With transition-state theory on rev-vdW-DF2//r²SCAN+rVV10, we obtain for the reaction O-H* + Ru(EtCp)2 → O-Ru(EtCp)* + EtCpH (Ru(EtCp)2 = bis(ethylcyclopentadienyl)ruthenium) at a full inhibitor layer of acetic acid (bound by AcOH + OH* → C2H3O2* + H2O; 3.4 per nm²) on amorphous SiO2 with 4.1 OH per nm² (1.45 nm² cell, gas at 10 Pa) (remark: not checked against measurements; one patch of a glass that a learned potential made; the slab has a lower form; with estimated vibrations) an Arrhenius activation energy of the surface reaction starting from the adsorbed state at 250 °C of 2.78 eV, a log10[k(250 °C)/s⁻¹] for the adsorbed precursor state reacting of -15.8, a log10 k$_r$ (reverse reaction, k$_r$ in s⁻¹) at 250 °C of 8.8 and a log10 of the reaction probability per impingement at T = 250 °C of -27.9.